{"formula": "CaBi4O9", "sg": "P2/c", "xc": "r²SCAN", "ΔEf [eV/atom]": -1.41}